{"compound": "InAl3P3As", "space_group": "Pmm2", "system": "neutral P_As center, 64-site supercell", "method": "DFT-HSE06", "calculated largest energy gap near the Fermi level [eV]": 2.077, "calculated HOMO-LUMO energy gap ΔE_HL [eV]": 2.077}
{"compound": "CdZn3O4", "space_group": "Pm", "system": "neutral V_Zn center (site 2 of 6), pure-element reservoirs, 32-atom supercell", "method": "DFT-PBEsol", "defect formation energy [eV]": 5.4}
{"compound": "(100) BaZnIn3 surface", "space_group": "I4mm", "system": "film 9.4 angstroms in thickness", "method": "DFT-r2SCAN", "average DOS within approximately ±0.2 eV of the Fermi level [states/eV per atom]": 0.572}
{"compound": "IrRh2Co4", "space_group": "C2/m", "system": "Pd_Rh center, site fraction 1/10", "method": "MACE-MPA-0 (machine-learned potential)", "energy of substitution [eV]": 0.2}